DFT-r2SCAN gives Co2Sb3 in R-3c an abs(m_spin) on Co (SOC) of 0.40 Bohr magnetons and a total spin magnetization with SOC of 0.77 μB per formula unit.

r2SCAN+U predicts that Mn-cordierite (Mn2Al4Si5O18) has a principal EFG component Vzz at the Mn site of 4.27 ×10²¹ V/m², a manganese electric field gradient (EFG) asymmetry parameter of 0.28, a magnitude of e²qQ/h at the Mn site of 34.1 MHz and a position of the highest-frequency peak in the manganese NQR spectrum of 10.1 MHz.

DFT-r2SCAN predicts that Mg2Ga3Al3 in Pmmm, orthorhombic has an interband part of Im ε(ω) at a photon energy of 3 eV of 8.6 and an interband part of Im ε(ω) at a photon energy of 5 eV of 1.6.

r2SCAN+rVV10 gives Rb3USb3Se8 in R-3m, rhombohedral an average net Bader charge per Rb atom of 0.80 e, an average net Bader charge per U atom of 1.96 e, an average net Bader charge per Sb atom of 1.09 e and an average net Bader charge per Se atom of -0.95 e.

DFT-r2SCAN predicts that Nb2PtN in Cmcm, orthorhombic has an average net Bader charge per Nb atom of 1.43 e, an average net Bader charge per Pt atom of -1.14 e and an average net Bader charge per N atom of -1.73 e.

DFT-HSE06 predicts that La2AgPtO6 in C2/m, monoclinic has a largest unsigned sphere-projected magnetic moment among silver sites of 0.44 Bohr magnetons and a largest unsigned sphere-projected magnetic moment among oxygen sites of 0.12 Bohr magnetons.

DFT-r2SCAN predicts that Y3Pt8In in R3m, rhombohedral has a real part of the relative permittivity at 633 nm of 9.3 and an imaginary part of the relative permittivity at 633 nm of 27.

r2SCAN+rVV10 predicts that Rb2CdSbH in P2_1/m, monoclinic has a number of 4p electrons per rubidium atom in filled states of 6.0, an occupied Rb 4p band center relative to the valence band maximum of -11.71 eV, a number of 4d electrons per cadmium atom in filled states of 10, an occupied Cd 4d band center relative to the valence band maximum of -8.59 eV, a number of 5s electrons per antimony atom in filled states of 1.8 and an occupied Sb 5s band center relative to the valence band maximum of -7.91 eV.